Computed values

compound, symmetry, system, method, remark, result, expt.
Zr2BC, #166, "(10-10)-oriented surface, t_film = 4.8 Å", PBE, -, surface energy per unit area 2.49 J/m², -
FeMoSi2, P21, -, MACE-MPA-0 (machine-learned potential), -, V/N 13.0 Å3/atom, -
Ge3Sb6Se2STe9, -, sheet, PBEsol, -, ΔEf -0.12 eV atom⁻¹, -
Fe3Co2, R-3m, "(0001) surface, 8.2 Å film", PBE, -, surface energy per unit area 2.57 J/m², -
Pb2SSe, #129, -, PBEsol, -, lattice constant a 4.238 Å; lattice constant c 12.02 Å; density 8.085 g/cm3; average nearest-neighbor distance 2.950 Å; minimum nearest-neighbour distance 2.911 Å, -
Ni2TlS2, I4/mmm, "(101) surface, 10.7 Å film", PBEsol, -, average DOS within approximately ±0.2 eV of the Fermi level 0.902 states/eV per atom, -
In2Ga2AlP4As, #8, -, PET-OMat-S+D3(BJ) (machine-learned potential), -, V/N 22.6 Å3/atom, -
La3Ag3AuSn4, #8, -, PBEsol, -, "density 8.758 g/cm3; average nearest-neighbor distance 2.892 Å; lattice constant a 17.18 Å; unit-cell edge length b 4.686 Å; lattice constant c 7.352 Å; ∠(a, c) of the conventional cell 115.2 °", -
GeSnSSe, #160, -, PET-OMat-S (machine-learned potential), -, V/N 24.7 Å3/atom, -
zinc-blende GaP, F-43m, "(110) surface, 7.8 Å film", WC, -, ionisation energy 5.37 eV, "ionisation energy = 5.98 eV (single crystal, (110) face, 1x1 surface)"
quaternary Heusler VFeCoAl, #216, "(110)-oriented surface, t_film = 6.0 Å", r2SCAN, doubtful, average DOS within approximately ±0.2 eV of the Fermi level 0.700 states/eV per atom; spin polarization P close to the Fermi level -38.61 %; max. atomic spin moment ms 2.233 μB, -
InSbSeTe2, #160, "2D form, 3-layer slab", r2SCAN+D3(BJ), "doubtful: the k-mesh, or the interpolation on it, may be too coarse", E_vac − EF 5.69 eV, -
TiRuO3, R3c, -, LDA, -, mh* (harmonic average over directions) 0.744 m_e, -
Co3Ni2Si10, #2, "Au_{Ni} center, 1 in every 4 substituted", PBE, -, lattice constant a 3.833 Å; unit-cell edge length b 6.647 Å; lattice constant c 8.653 Å; average bond length at the dopant site (8 nearest neighbors) 2.531 Å; relative change in volume per atom 3.464 %, -
Y4O4BrCl3, #107, -, SevenNet-0 (machine-learned potential), doubtful: the cell and its end members may not have kept one structure, enthalpy of mixing ΔH_mix from the P4/nmm end members YOCl and YOBr 8.381 meV/atom, -
SnGe2N4, #11, "(010)-oriented surface, t_film = 6.4 Å", PBEsol, -, E_vac − E_CBM 5.36 eV, -